First-principles data

compound	case	method	remark	H–O separation for the bond created by the reaction [Å]	Mayer bond order for the hydrogen–oxygen bond established in the course of the reaction
product complex of the gas-phase reaction Hf(CH3O)(MeCp)2(CH3) + cyclo[NHSiH2NHSiH2] → Hf(cyclo[NSiH2NHSiH2])(MeCp)2(CH3) + CH3OH	singlet; second reactant: a molecular model of a silazane ring of two Si; surface modeled: silicon nitride	ωB97X-D3(BJ)	-	0.98	0.89
the transition state of the gas-phase protolysis Ni(acac)2 + N2H4 → Ni(NH2NH)(acac) + Hacac	singlet path, step 1 of 2; Hacac: acetylacetone (enol), acac: acetylacetonate	ωB97X-D3(BJ)	spin-contaminated	1.91	0.07